Calculated properties

Q: What does MS2 give for RbKAl2F8 (Cmmm) (remark: doubtful: it includes the strain energy of another functional's geometry)?
A: The mixing enthalpy with respect to P4/mbm KAlF4 and P4/mbm RbAlF4 is 1.646 meV per atom.